InP, +3.6% shear strain between [110] and [001] / PBE / ΔE vs. the undeformed cell: 4.451 meV/atom / shear component of the stress tensor: 1.500 GPa
Ni₂Pt₂GeSi₃ (Pm), -0.75% uniaxial strain along [100] / PET-OMat-S (machine-learned potential) / ΔE vs. the undeformed cell: 0.299 meV/atom / uniaxial stress σ (positive in tension): -0.865 GPa
InScAl₆N₈ (R3̄m), -1% biaxial strain in the (0001) plane / PBE / ΔE vs. the undeformed cell: 3.537 meV/atom / mean biaxial stress (tension positive): -6.198 GPa
ilmenite NaSbO₃, +1% biaxial strain in the (0001) plane / PBEsol / ΔE vs. the undeformed cell: 2.105 meV/atom / mean biaxial stress (tension positive): 2.775 GPa
CdNi3O4 (Pm-3m), +1% uniaxial strain along [111] / CHGNet 0.3.0 (machine-learned potential) / ΔE vs. the undeformed cell: 0.418 meV/atom / uniaxial stress σ (positive in tension): 1.317 GPa
Bi₂Sr₂O₄BrCl (Amm2), -2.25% biaxial strain in the (001) plane, other dimensions held / PET-MAD-S 1.6 (machine-learned potential) / ΔE vs. the undeformed cell: 10.50 meV/atom / mean biaxial stress (tension positive): -3.771 GPa
AlScLa₂O₆ (I4/m), +1% biaxial strain in the (001) plane / r2SCAN / ΔE vs. the undeformed cell: 2.192 meV/atom / mean biaxial stress (tension positive): 3.139 GPa
MoSiC₂ (P6₃mc), +1% biaxial strain in the (0001) plane / PBE / ΔE vs. the undeformed cell: 3.101 meV/atom / mean biaxial stress (tension positive): 4.325 GPa
HfSi₂O₆ (C222), +1% uniaxial strain along [010] / MACE-MPA-0+D3(BJ) (machine-learned potential) / ΔE vs. the undeformed cell: 0.363 meV/atom / uniaxial stress σ (positive in tension): 0.701 GPa
ZnO, -0.5% uniaxial strain along [11-20] / PBEsol / ΔE vs. the undeformed cell: 0.132 meV/atom / uniaxial stress σ (positive in tension): -0.587 GPa
InGa2As3 (Imm2), +1% biaxial strain in the (010) plane, other dimensions held / MACE-MPA-0 (machine-learned potential) / ΔE vs. the undeformed cell: 2.096 meV/atom / mean biaxial stress (tension positive): 1.283 GPa
Ag3Cu9Sn4 (Pm), +4.5% uniaxial strain along [001] / PBE (remark: doubtful) / ΔE vs. the undeformed cell: 5.562 meV/atom
fluorite-type BaCl₂, +1.5% uniaxial strain along [001] / PET-MAD-S 1.6 (machine-learned potential) / ΔE vs. the undeformed cell: 1.001 meV/atom / uniaxial stress σ (positive in tension): 0.635 GPa
GaInAsSb (Pmm2), -0.75% biaxial strain in the (010) plane / r2SCAN / ΔE vs. the undeformed cell: 1.205 meV/atom / mean biaxial stress (tension positive): -0.864 GPa
orthorhombic perovskite TiBaO₃, -0.75% biaxial strain in the (010) plane / PET-OMat-S+D3(BJ) (machine-learned potential) / ΔE vs. the undeformed cell: 1.432 meV/atom / mean biaxial stress (tension positive): -2.376 GPa
GeSi2O6 (C2), -4.5% biaxial strain in the (001) plane, other dimensions held / rigid-ion Morse (force field) / ΔE vs. the undeformed cell: 14.62 meV/atom / mean biaxial stress (tension positive): -4.182 GPa
ordered Mg₀.₅Zn₀.₅O (C2/m), +1% uniaxial strain along [001] / rigid-ion Morse (force field) / ΔE vs. the undeformed cell: 0.770 meV/atom / uniaxial stress σ (positive in tension): 2.645 GPa
CuFeV4O12 (P-1), +1% uniaxial strain along [100] / CHGNet 0.3.0 (machine-learned potential) / ΔE vs. the undeformed cell: 0.112 meV/atom / uniaxial stress σ (positive in tension): 0.256 GPa
Ge₅C₃ (P4̄3m), +2% uniaxial strain along [001], other dimensions held / GFN1-xTB (tight binding) / ΔE vs. the undeformed cell: 3.618 meV/atom / uniaxial stress σ (positive in tension): 3.761 GPa
3C-SiC (F4̄3m), +1.5% biaxial strain in the (111) plane / PET-OMAD-S (machine-learned potential) / ΔE vs. the undeformed cell: 7.871 meV/atom / mean biaxial stress (tension positive): 7.890 GPa
Bi₂LaLi₃ (P3̄m1), +2% biaxial strain in the (0001) plane, other dimensions held / RPBE / ΔE vs. the undeformed cell: 5.339 meV/atom / mean biaxial stress (tension positive): 1.599 GPa
Fe3CoNi2 (P4/mmm), +1% biaxial strain in the (001) plane / MEAM (force field) / ΔE vs. the undeformed cell: 1.643 meV/atom / mean biaxial stress (tension positive): 2.212 GPa
ZrTi3N4 (Pm-3m), -1% uniaxial strain along [001] / MACE-MPA-0 (machine-learned potential) / ΔE vs. the undeformed cell: 1.511 meV/atom / uniaxial stress σ (positive in tension): -4.738 GPa
HfZrSn2S8 (C2/m), -0.5% uniaxial strain along [010] / MACE-MPA-0+D3(BJ) (machine-learned potential) / ΔE vs. the undeformed cell: 0.140 meV/atom / uniaxial stress σ (positive in tension): -0.392 GPa